Computed values

r²SCAN+rVV10 predicts that Ba$_3$Ta$_2$S$_7$ in I4/mmm, no. 139 has an unscreened plasma frequency of 3.16 eV, an rms band velocity at the Fermi level of 6.79 ×10⁵ m/s, a ρ$_0$ × λ of 34.2 ×10⁻¹⁶ Ω m², a minimum unscreened plasma frequency of 0.47 eV, a maximum plasma frequency of 3.85 eV and a ρ × λ (best axis) of 23.0 ×10⁻¹⁶ Ω m².
r²SCAN gives Pd$_2$Ge in I4/mmm, no. 139 an unscreened plasma frequency of 6.78 eV, an rms band velocity at the Fermi level of 10.1 ×10⁵ m/s, a ρ$_0$ × λ of 11.1 ×10⁻¹⁶ Ω m², a minimum unscreened plasma frequency of 5.67 eV, a maximum plasma frequency of 8.57 eV and a ρ × λ (best axis) of 6.94 ×10⁻¹⁶ Ω m².
r²SCAN gives GdAl$_2$Si$_2$ in P$\bar{3}$m1, no. 164 an unscreened plasma frequency of 4.45 eV, an rms band velocity at the Fermi level of 6.72 ×10⁵ m/s, a ρ$_0$ × λ of 18.1 ×10⁻¹⁶ Ω m², a minimum unscreened plasma frequency of 1.85 eV, a maximum plasma frequency of 5.29 eV and a ρ × λ (best axis) of 13.1 ×10⁻¹⁶ Ω m².
r²SCAN predicts that Y$_2$Ti$_3$Ge$_4$ in P2$_1$/c, no. 14 has an unscreened plasma frequency of 2.15 eV, an rms band velocity at the Fermi level of 2.43 ×10⁵ m/s, a ρ$_0$ × λ of 27.8 ×10⁻¹⁶ Ω m², a minimum unscreened plasma frequency of 1.92 eV, a maximum plasma frequency of 2.29 eV and a ρ × λ (best axis) of 24.8 ×10⁻¹⁶ Ω m².
r²SCAN predicts that LaMn$_5$P$_3$ in Cmcm, no. 63 has an unscreened plasma frequency of 1.53 eV, an rms band velocity at the Fermi level of 1.80 ×10⁵ m/s, a ρ$_0$ × λ of 40.7 ×10⁻¹⁶ Ω m², a minimum unscreened plasma frequency of 1.18 eV, a maximum plasma frequency of 1.92 eV and a ρ × λ (best axis) of 27.3 ×10⁻¹⁶ Ω m².
r²SCAN predicts that Mg$_3$Ag$_3$Ga$_8$ in Immm, no. 71 has an unscreened plasma frequency of 5.02 eV, an rms band velocity at the Fermi level of 9.20 ×10⁵ m/s, a ρ$_0$ × λ of 18.8 ×10⁻¹⁶ Ω m², a minimum unscreened plasma frequency of 4.30 eV, a maximum plasma frequency of 5.70 eV and a ρ × λ (best axis) of 15.2 ×10⁻¹⁶ Ω m².
r²SCAN gives TiTa$_2$Be$_9$ in R$\bar{3}$m, no. 166 an unscreened plasma frequency of 2.98 eV, an rms band velocity at the Fermi level of 3.27 ×10⁵ m/s, a ρ$_0$ × λ of 20.1 ×10⁻¹⁶ Ω m², a minimum unscreened plasma frequency of 2.65 eV, a maximum plasma frequency of 3.13 eV and a ρ × λ (best axis) of 18.3 ×10⁻¹⁶ Ω m².
r²SCAN gives YbPdZn in Pnma, no. 62 an unscreened plasma frequency of 3.64 eV, an rms band velocity at the Fermi level of 3.89 ×10⁵ m/s, a ρ$_0$ × λ of 15.4 ×10⁻¹⁶ Ω m², a minimum unscreened plasma frequency of 3.16 eV, a maximum plasma frequency of 4.03 eV and a ρ × λ (best axis) of 12.4 ×10⁻¹⁶ Ω m².
r²SCAN predicts that Sc6HfIn in P4/mmm has an unscreened plasma frequency of 2.09 eV, an rms band velocity at the Fermi level of 2.08 ×10⁵ m/s, a ρ$_0$ × λ of 26.0 ×10⁻¹⁶ Ω m², a minimum unscreened plasma frequency of 1.88 eV, a maximum plasma frequency of 2.44 eV and a ρ × λ (best axis) of 21.8 ×10⁻¹⁶ Ω m².
r²SCAN gives MoRuRhPt in Pmmm an unscreened plasma frequency of 6.08 eV, an rms band velocity at the Fermi level of 4.76 ×10⁵ m/s, a ρ$_0$ × λ of 6.96 ×10⁻¹⁶ Ω m², a minimum unscreened plasma frequency of 6.02 eV, a maximum plasma frequency of 6.16 eV and a ρ × λ (best axis) of 6.82 ×10⁻¹⁶ Ω m².
r²SCAN predicts that SrPd$_3$As$_2$ in C2/m, no. 12 has an unscreened plasma frequency of 3.06 eV, an rms band velocity at the Fermi level of 3.78 ×10⁵ m/s, a ρ$_0$ × λ of 21.5 ×10⁻¹⁶ Ω m², a minimum unscreened plasma frequency of 2.52 eV, a maximum plasma frequency of 3.70 eV and a ρ × λ (best axis) of 16.1 ×10⁻¹⁶ Ω m².
r²SCAN predicts that BaSr$_2$Ag$_9$ in R$\bar{3}$m, no. 166 has an unscreened plasma frequency of 3.69 eV, an rms band velocity at the Fermi level of 4.99 ×10⁵ m/s, a ρ$_0$ × λ of 21.7 ×10⁻¹⁶ Ω m², a minimum unscreened plasma frequency of 3.37 eV, a maximum plasma frequency of 4.27 eV and a ρ × λ (best axis) of 17.9 ×10⁻¹⁶ Ω m².
r²SCAN predicts that La$_3$Pd$_2$Zn$_4$ in C2/m, no. 12 has an unscreened plasma frequency of 3.75 eV, an rms band velocity at the Fermi level of 4.29 ×10⁵ m/s, a ρ$_0$ × λ of 16.8 ×10⁻¹⁶ Ω m², a minimum unscreened plasma frequency of 3.25 eV, a maximum plasma frequency of 4.00 eV and a ρ × λ (best axis) of 15.3 ×10⁻¹⁶ Ω m².
r²SCAN gives La$_2$MgRh$_3$Ge$_4$ in P$\bar{4}$m2, no. 115 an unscreened plasma frequency of 3.80 eV, an rms band velocity at the Fermi level of 4.26 ×10⁵ m/s, a ρ$_0$ × λ of 15.6 ×10⁻¹⁶ Ω m², a minimum unscreened plasma frequency of 2.09 eV, a maximum plasma frequency of 4.41 eV and a ρ × λ (best axis) of 12.0 ×10⁻¹⁶ Ω m².
r²SCAN gives ordered Pd$_7$Sb$_{0.5}$As$_{0.5}$ in Amm2, no. 38 an unscreened plasma frequency of 3.29 eV, an rms band velocity at the Fermi level of 2.72 ×10⁵ m/s, a ρ$_0$ × λ of 14.1 ×10⁻¹⁶ Ω m², a minimum unscreened plasma frequency of 3.14 eV, a maximum plasma frequency of 3.46 eV and a ρ × λ (best axis) of 13.2 ×10⁻¹⁶ Ω m².
r²SCAN predicts that LaZrS$_3$ in Cmcm, no. 63 has an unscreened plasma frequency of 2.74 eV, an rms band velocity at the Fermi level of 4.80 ×10⁵ m/s, a ρ$_0$ × λ of 32.8 ×10⁻¹⁶ Ω m², a minimum unscreened plasma frequency of 1.17 eV, a maximum plasma frequency of 4.03 eV and a ρ × λ (best axis) of 16.2 ×10⁻¹⁶ Ω m².